Calculated properties

Formula & Space group & Case & Method & Remark & Result \\
\hline
cubic AlRu & Pm$\bar{3}$m & free-standing wire, 0.49 nm across and running along [110],, 6 atoms per unit cell, composition Al$_3$Ru$_3$ & PBEsol on rescaled r2SCAN geometries & partly reconstructed from the ideal cut; functionals differ widely on its moments; its moments gain little, and may vanish with more k-points & maximum atomic magnetic moment 0.10 Bohr magnetons; minimum local magnetic moment (negative if antiparallel to the largest) 0.00 Bohr magnetons; summed site magnetic moments Σm_i per 6-atom cell 0.17 Bohr magnetons \\
Nb & Im-3m & free-standing 1.32 nm diameter [100] nanowire, 25 atoms per repeat & RPBE on rescaled r2SCAN geometries & functionals differ widely on its moments & maximum atomic magnetic moment 0.00 Bohr magnetons \\